First-principles data

compound & symmetry & system & functional & remark & result \\
\hline
Ba3HfF10 & Cmcm & Al on Hf's site, in the growth that favours it most & r2SCAN with HSE06 band edges & further charges may be stable & formation energy with Fermi level at valence band top (charge 0) 0.60 eV; formation energy with Fermi level at valence band top (charge -1) 4.00 eV \\
Pt6AgIn8 & R-3 & - & r2SCAN & - & field gradient Vzz (Pt) 5.92 ×10²¹ V/m²; field gradient's asymmetry (Pt) 0.70 \\
amorphous Tm2O3 on Si & - & - & r2SCAN with hybrid band edges & a learned potential made the glass; this method failed its lab check; 4f levels left out & electron barrier 1.733 eV \\
Sc4CoRhCu2 & R-3m & - & r2SCAN & - & Curie Weiss temperature 144 K \\
FeNiCuF$_{6}$ & P4$_{2}$nm & - & r2SCAN+U shifted to the HSE06 gap & - & efficiency of an ideal solar cell 0.5 μm thick by direct absorption 18.7 % \\
CrAu3 & P63/mmc & - & r2SCAN+SOC & - & magnetic anisotropy constant -0.63 MJ/m³; magnetic anisotropy energy -0.27 meV per magnetic atom \\
Ca$_{2}$Sr$_{2}$As$_{2}$O & I4/mmm & - & r2SCAN+rVV10 and r2SCAN & - & hole polaron mass 0.77 m_e \\
AlZn$_{2}$AuSr & Imm2 & - & r2SCAN & - & quadrupole coupling size (Au) 115 MHz; highest NQR line (Au) 57.8 MHz \\
R-3m SrSn2As2(0001) on P-6m2 ZrTe(10-11) & - & - & r2SCAN+rVV10 & - & work of separation 0.73 J/m²; contact potential 0.08 eV \\
Cu$_{2}$SrKCl$_{6}$ & P-1 & - & r2SCAN & - & spin wave stiffness 94 meV Å²; exchange stiffness 0.13 pJ/m \\
PtPdNiHf & Pmmm & - & r2SCAN & - & field gradient Vzz (Hf) 5.30 ×10²¹ V/m²; field gradient's asymmetry (Hf) 0.17; quadrupole coupling size (Hf) 432 MHz; highest NQR line (Hf) 92.3 MHz \\
BaW2TeO9 & P21 & Nb on W's site, site 2a at 0.28 0.52 0.26 & r2SCAN with HSE06 band edges & - & unpaired electrons (charge 0) 1; unpaired electrons (charge -1) 0.00 \\
magnesium aluminium oxide spinel & - & vanadium dopant on a Mg site & r2SCAN with HSE06 band edges & - & transition level above valence band (+3/+2) 1.86 eV; transition level below conduction band (+3/+2) 5.32 eV; transition level above valence band (+2/+1) 2.50 eV; transition level below conduction band (+2/+1) 4.67 eV; transition level above valence band (+1/0) 5.28 eV; transition level below conduction band (+1/0) 1.89 eV \\
WMo3Se4S4 & P3m1 & - & r2SCAN+SOC & The undoped crystal's own electrons and holes change the coefficient by 10 μV/K or more up to 10¹⁸ per cm³ at 600 K and up to 10¹⁹ at 900 K, and the second set's often at heavier doping and lower temperature too. Those values hang on the gap, and on giving electrons and holes the same relaxation time. r2SCAN usually makes a gap too narrow. HSE06 gives these bands a gap of 0.90 eV & undoped conductivity over relaxation time (c, 300 K) 1.8e-06 ×10¹⁸ per Ω m s; undoped conductivity over relaxation time (c, 600 K) 0.0013 ×10¹⁸ per Ω m s; undoped conductivity over relaxation time (c, 900 K) 0.016 ×10¹⁸ per Ω m s \\
Mg2Rh5AlB2 & P4/mbm & holes & r2SCAN+SOC & The undoped crystal's own electrons and holes change the coefficient by 10 μV/K or more up to 10²¹ per cm³ at 300 K, up to 10²¹ at 600 K and up to 10²¹ at 900 K, and the second set's often at heavier doping and lower temperature too. Those values hang on the overlap, and on giving electrons and holes the same relaxation time. r2SCAN can close a real gap & Seebeck coefficient at 300 K (doping 1e+18 per cm³) 8 μV/K; Seebeck coefficient at 300 K (doping 1e+19 per cm³) 8 μV/K; Seebeck coefficient at 300 K (doping 1e+20 per cm³) 8 μV/K \\
InZnCo$_{2}$ & Pmmm & - & r2SCAN+SOC & - & magnetic anisotropy constant 0.035 MJ/m³; magnetic anisotropy energy 0.0062 meV per magnetic atom \\